DFT results

ordered Hf0.5Zr0.5O2 (Pc), zirconium monovacancy, polar orthorhombic phase, Hf and Zr in alternate (001) planes, charge -3, spin 1/2, about C1 symmetry, nucleus: Hf with 7 O at 2.01 to 2.31 Å, 4.17 Å from the atom with the most spin / PBEsol on HSE06 geometries (remark: this charge is never the stable one) / Voronoi spin population of the atom 0.008 electrons
isolated system of one neutral argon atom and one neutral rhodium atom, lowest-energy electronic solution found, head-on encounter, energy as ECM / scalar-relativistic r2SCAN (remark: not checked against measurements) / distance of closest approach at 1000 eV 0.567 Å / distance of closest approach at 3000 eV 0.3874 Å